| Compound | Space group | Functional | Result |
|---|---|---|---|
| Zr4Hf5Sc2 | C2/m | r²SCAN | mean Bader basin volume (Sc) 13.6 Å³; mean Bader basin volume (Hf) 26.0 Å³; mean Bader basin volume (Zr) 24.0 Å³ |
| Zr3PdZn2 | P4/mmm | r²SCAN | mean Bader basin volume (Zr) 16.1 Å³; mean Bader basin volume (Pd) 22.7 Å³; mean Bader basin volume (Zn) 19.7 Å³ |
| GaAgLa2 | P4/mmm | r²SCAN | mean Bader basin volume (La) 25.0 Å³; mean Bader basin volume (Ag) 29.9 Å³; mean Bader basin volume (Ga) 29.1 Å³ |
| Zn5Pd4Sr2 | Fmmm | r²SCAN | mean Bader basin volume (Sr) 19.3 Å³; mean Bader basin volume (Pd) 22.9 Å³; mean Bader basin volume (Zn) 16.8 Å³ |
| CoMn5Ta6 | Immm | r²SCAN | mean Bader basin volume (Ta) 14.5 Å³; mean Bader basin volume (Mn) 13.8 Å³; mean Bader basin volume (Co) 13.7 Å³ |
| AlPtSr | Pbcm | r²SCAN | mean Bader basin volume (Sr) 20.1 Å³; mean Bader basin volume (Pt) 37.1 Å³; mean Bader basin volume (Al) 11.5 Å³ |
| Bi2Cs3I3Cl6 | P-3m1 | r2SCAN+rVV10 | mean Bader basin volume (Cs) 42.6 Å³; mean Bader basin volume (Bi) 21.3 Å³; mean Bader basin volume (I) 48.7 Å³; mean Bader basin volume (Cl) 38.1 Å³ |
| C28H36O2S4Si2 | P-1 | r2SCAN+rVV10 | mean Bader basin volume (H) 7.1 Å³; mean Bader basin volume (Si) 4.6 Å³; mean Bader basin volume (C) 10.5 Å³; mean Bader basin volume (O) 18.4 Å³; mean Bader basin volume (S) 25.6 Å³ |